Simulation summary

Task: estimate the DFT-r2SCAN result for Fe5Pt4 in I4/mmm.
Answer: bulk modulus K 207 GPa

Task: estimate the DFT-HSE06 result for orthorhombic TiY2O5 in Pnma (temperature: 300, grain: 1).
Answer: lattice part of the thermal conductivity parallel to c at room temperature (Boltzmann transport theory, HSE06 hybrid DFT) 6.26 W/(m K)

Task: estimate the r2SCAN+U result for VSbO5 in C2/c.
Answer: 4-phonon to total scattering rate ratio τ_4ph⁻¹/τ_tot⁻¹ for heat-carrying modes (phonon BTE, r2SCAN+U, 300 K) 29.0 %

Q: What does r2SCAN+rVV10 give for Sc2SbTe in P6_3/mmc?
A: The density ρ is 5.58 g/cm³, the energy relative to competing phases is -9 meV/atom, the crystal binding energy relative to isolated atoms is 4.72 eV/atom and the N(EF) is 0.61 per eV per atom.

Task: estimate the r2SCAN, Reuss's bound at 300 K result for ZrNbFe4 in F-43m.
Answer: BR (300 K, r2SCAN) 145.7 GPa

Task: estimate the DFT-r2SCAN result for Ba2GdWO6 in Fm-3m.
Answer: ΔHf -3.08 eV/atom

Task: estimate the DFT-r2SCAN result for PdRb2O2 in Immm.
Answer: cell volume per atom 17.9 Å³/atom

Task: estimate the DFT-r2SCAN result for Al15Au3Cu2La5 in I4mm.
Answer: bulk modulus K 89 GPa